Computed values

- VSi2 (space group P6222), interstitial O: r²SCAN + defect scattering theory (remark: not checked against measurements; only the initial slope, as a whole at.% may add far less) direction-averaged residual resistivity per atomic percent in the dilute limit 49.3 μΩ cm per at.%, residual resistivity increase per at.% of defects along [100], dilute limit 56.9 μΩ cm per at.%, residual resistivity increase per at.% of defects along [001], dilute limit 34.0 μΩ cm per at.%
- CuAl2 (space group I4/mcm), interstitial P: r²SCAN + defect scattering theory (remark: not checked against measurements) direction-averaged residual resistivity per atomic percent in the dilute limit 10.3 μΩ cm per at.%, residual resistivity increase per at.% of defects along [100], dilute limit 10.1 μΩ cm per at.%, residual resistivity increase per at.% of defects along [001], dilute limit 10.8 μΩ cm per at.%